Computed values

According to WC, neutral antisite S on the Ni sublattice (site 1 of 2) in GaNi2S3 [Cc] (supercell of 36 atoms) has a density of electronic states g(E) within roughly 0.4 eV on either side of the Fermi level of 0.698 states/eV per atom.
At the PBEsol level, a thin (001)-oriented layer of CuAg2Co2 (thickness ≈ 11 Å, indices referred to the ordered cell, Ru substituted for the outermost Ag) shows an average nearest-neighbour interatomic distance of 2.457 Å, a geometric thickness (center to center of the outermost atoms) of 8.746 Å and a substituent–host nearest-neighbor distance in the film of 2.430 Å.
At the PET-OMAD-S (machine-learned potential) level, Ag2Mg4Ca [P42/mnm] shows an E_f of -0.2 eV per atom.
According to PET-OMAD-S (machine-learned potential), Zn2Rh3Lu3Mg [Amm2] has an E_f of -0.7 eV per atom.
According to OFR2, a neutral H interstitial in Zr3Nb2N5 [C2/m] (30-atom cell, from the pure elements) (remark: doubtful: it includes the strain energy of another functional's geometry) has a formation enthalpy of 1.3 eV.
According to r2SCAN, the ordered Mg0.4Cd0.2Zn0.4S(100) surface [I-4m2] (thickness t = 7.8 Å) has an average nearest-neighbour interatomic distance of 2.353 Å, a slab thickness d between the centres of the outermost atoms of 6.719 Å and a closest atom–atom distance of 2.277 Å.
According to PBEsol, ordered Ta0.25Nb0.75B [Pm-3m] has a polycrystalline transverse sound velocity of 4.375 km s⁻¹ and a Debye characteristic temperature from elastic data of 631.2 K.
At the r2SCAN level, an Ag dopant on an In site (site 2 of 3) in In2Pt3 [P63/mmc] (substitution level 1/16) shows an a-axis lattice constant of 5.600 Å, a c of 13.87 Å, an average of the 6 shortest interatomic distances from the doping site of 2.776 Å and a relative change in mean atomic volume of -0.141 %.
According to rVV10, a two-dimensional crystal of ordered MoSSe0.5Te0.5 [Pm] (1L) (remark: doubtful) has a mh* (harmonic average over directions) of 0.729 mₑ.
According to r2SCAN, a neutral C vacancy in Sc8C3NS3 [R-3m] (30-atom cell) has a density of electronic states g(E) within roughly 0.4 eV on either side of the Fermi level of 0.385 states/eV per atom.
At the r2SCAN level, InPt2Pd6 [Immm] shows a polycrystalline transverse sound velocity of 1.969 km s⁻¹ and a Debye characteristic temperature from elastic data of 265.8 K.
At the r2SCAN+D3(BJ)-ATM+SOC level, the (110) surface of Nb3W4Mo [P4mm] (6.7 Å film) shows a calculated Eg of 0.0 eV.
At the r2SCAN+D3(BJ) level, Sb substituting for Se (next to 3 Ta) in TaMoS3Se [P3m1] (1 in 6) shows an a-axis lattice constant of 3.259 Å, a c of 25.33 Å, an average of the 3 shortest interatomic distances from the doping site of 2.925 Å and a relative change in mean atomic volume of 0.453 %.
According to MACE-MPA-0 (machine-learned potential), the HgDy(110) surface [Pm-3m] (thickness t = 5.2 Å) has a surface energy γ of 0.8 J m⁻².
At the r2SCAN-L level, a Cd dopant on a Sb site in SnPt5Sb [P4/mmm] (substitution level 1/4) shows a substitution energy E_sub of 0.2 eV.
At the r2SCAN level, RhZnF6 [R-3] shows a calculated maximum gap around the Fermi energy of 1.755 eV and a calculated E_gap (HOMO-LUMO) of 0.357 eV.
According to r2SCAN+SOC, a neutral Al monovacancy (site 2 of 2) in ordered Sc3Ga0.25Al0.75 [P4/mmm] (supercell size: 32 atoms, reference: pure elements) (remark: doubtful: it includes the strain energy of another functional's geometry) has a formation enthalpy of 3.7 eV.
According to HSE06, the ZrInAgTe3(010) surface [P21/m] (thickness t = 6.1 Å) (remark: doubtful: it includes the strain energy of another functional's geometry) has a surface energy γ of 0.4 J m⁻².
According to HSE06, VSnS4 [P21/c] has a calculated Eg of 0.0 eV.
According to HSE06, a (0001) film of Au2In3 (about 13 Å thick) has a workfunction of 3.8 eV.
At the PBEsol level, Mg2RuCoSb2 [C2/c] shows an a-axis lattice constant of 8.470 Å, a cell length b of 12.37 Å and a c of 5.937 Å.
According to HSE06, a thin (111)-oriented layer of Al2Ir6B (thickness ≈ 9 Å, indices referred to the ordered cell, Cd substituted for the outermost Al) has a calculated Eg of 0.0 eV.
According to rSCAN, Ti4Mg3CaO12 [Pm] (remark: doubtful: it includes the strain energy of another functional's geometry) has an E_f of -3.3 eV per atom.
According to PET-OMAD-S+D3(BJ) (machine-learned potential), a K dopant on a Bi site in rhombohedral dibismuth triselenide (substitution level 1/14) has a substitution energy E_sub of -0.3 eV.